First-principles data

Task: estimate the PBEsol ΔSCF on r²SCAN+rVV10 geometries result for a surface W atom (bonded to 10 W, and to Hf of the adsorbate; level with the adsorbate-free surface's top heavy atom) beside intact adsorbed HfCl4 on clean W(110) surface (θ = 0.88 nm⁻²) (remark: its lab check passed, but had no case like this).
Answer: core-level W 4f7/2 binding energy (from the Fermi level, calibrated to one measured line) 30.86 eV and core-level W 4f7/2 binding-energy shift (relative to the substrate's own line) -0.53 eV

Task: estimate the PBEsol ΔSCF on r²SCAN geometries result for a W atom (bonded to 2 O at 2.18 to 2.35 Å and 7 W at 2.59 to 3.15 Å; 2.7 Å from the defect's centre; in the electrode's outer plane) at a W vacancy (in the electrode's outer plane) in a stack of monoclinic-phase HfO₂(010) capacitor with W(110) electrodes and 5.6 excess O atoms per nm² (remark: atoms' shifts narrowly missed their lab check; one small model of the interface).
Answer: core-level W 4f7/2 binding energy (from the Fermi level, calibrated to one measured line) 31.41 eV, core-level W 4f binding-energy shift (relative to the mean line inside the electrode without the defect) 0.27 eV, initial-state part of the W 4f shift (relative to the mean line inside the electrode without the defect) 0.53 eV and final-state (screening) part of the W 4f shift (relative to the mean line inside the electrode without the defect) -0.26 eV